Computed values

r²SCAN+rVV10 predicts that the (01-1) surface of KC6O3NH2Cl2 (P-1) (ending in half a plane of Cl over H, from the bulk band edges) has an IP of 5.18 eV.
HSE06 predicts that the (10-11) facet of SrZnNiF6 (No. 163) (top layer F, then F and Ni, from the bulk band edges) has an IP of 8.16 eV.
r²SCAN+U predicts that the (010) facet of Tutton's salt K2Fe(SO4)2·6H2O (top layer O, then H, from the bulk band edges) has an IP of 4.95 eV.
r²SCAN+U gives the (110) facet of Sr2MnSi2O7 melilite (top layer half a plane of Mn, then 2 O, from the bulk band edges) an IP of 4.68 eV.
HSE06 gives the (011) surface of Na2Pd3O4 (Immm) (ending in Pd over O, from the bulk band edges) an IP of 4.89 eV.
HSE06 predicts that the (0001) surface of ZnFeIrO6 (P-31c) (ending in 3 O over FeIr, from the bulk band edges) has an IP of 7.67 eV.
r²SCAN gives the (101) facet of ordered Hf0.75Ti0.25O2 (No. 121) (top layer O, then Hf, from the bulk band edges) an IP of 6.39 eV.
HSE06 gives the (10-1) facet of ordered Mg0.75Zn0.25O (No. 8) (top layer Mg2O2, then MgZnO2, from the bulk band edges) an IP of 6.43 eV.
HSE06 gives the (10-2) facet of Y4Zr3O12 (No. 1) (top layer 3 O, then 2 O, from the bulk band edges) an IP of 7.06 eV.
r²SCAN+rVV10 predicts that the (130) facet of Bi3AsS6 (No. 36) (top layer 2 S, then Bi, from the bulk band edges) has an IP of 5.47 eV.
HSE06 predicts that the (10-2) facet of monoclinic MnSb2S4 (No. 12) (top layer Sb, then S, S, S and S, from the bulk band edges) has an IP of 5.00 eV.
r²SCAN gives the (100) facet of SrMgGe (No. 62) (top layer Sr, then Mg, from the bulk band edges) an IP of 1.85 eV.
r²SCAN predicts that the (10-1) facet of alpha-praseodymium metaborate (top layer 2 O, then B, from the bulk band edges) (remark: 4f levels left out) has an IP of 6.95 eV.
HSE06 gives the (001) facet of C2H20CuLi2N6O22P6 (No. 2) (top layer H (out of LiH), then HN (out of HNO), H (out of CH), N, C (out of CH), O (out of HNO), H, Li (out of LiH) and HN, from the bulk band edges) an IP of 7.51 eV.
HSE06 gives the (103) facet of Bi2O2S (bismuth oxysulfide) (No. 139) (top layer O, then Bi, from the bulk band edges) an IP of 5.58 eV.
r²SCAN gives the (100) facet of ZnGaON (No. 29) (top layer ZnGaON, then ZnGaON, from the bulk band edges) an IP of 6.08 eV.
r²SCAN+rVV10 gives the (100) facet of C2H12N6O6S2Zn (No. 43) (top layer H, then N (out of NO), 2 H (out of H3N), CNS (out of CNSO), O (out of CNSO), O, H, HN (out of H3N), O (out of NO), H, ZnH2 and NO, from the bulk band edges) an IP of 6.05 eV.
HSE06 gives the (011) facet of AgC2N3 (silver dicyanamide) (No. 62) (top layer CN2, then AgC, from the bulk band edges) an IP of 6.89 eV.
r²SCAN+rVV10 predicts that the (101) facet of HfS3 (hafnium trisulfide) (No. 11) (top layer S, then S and HfS, from the bulk band edges) has an IP of 6.04 eV.
r²SCAN predicts that the (001) facet of Ca4GaNbO8 (No. 14) (top layer O, then O and CaO, from the bulk band edges) has an IP of 5.71 eV.
HSE06 predicts that the (10-11) facet of BaSrAg2P2 (No. 164) (top layer half a plane of Sr, then Ag, from the bulk band edges) has an IP of 2.35 eV.
r²SCAN predicts that the (101) facet of YZnAsO (No. 129) (top layer Y, then ZnO, from the bulk band edges) has an IP of 3.15 eV.
r²SCAN gives the (110) facet of SrRh2F11 (No. 140) (top layer 4 F, then Rh2F3 (out of Rh2F4) and 4 F, from the bulk band edges) an IP of 8.79 eV.
r²SCAN gives the (001) facet of BiCuO3 (No. 62) (top layer Bi (out of Bi2Cu2), then 2 O, O, BiCu2 (out of Bi2Cu2) and O, from the bulk band edges) an IP of 3.84 eV.